First-principles data

DFT-r2SCAN gives the point defect Al_Ce in fluorite CeO₂ an unpaired electron count at charge +3 of 0.0, an unpaired electron count at charge +2 of 1, an unpaired electron count at charge +1 of 0.0, an unpaired electron count at charge -1 of 0.0 and a μ_Al in the PAW sphere at defect charge state q = +2 of 0.00 μ_B. DFT-r2SCAN gives the point defect Sc_Hf in monoclinic HfO₂ an unpaired electron count at charge +1 of 0.0, an unpaired electron count at charge 0 of 1 and an unpaired electron count at charge -1 of 0.0.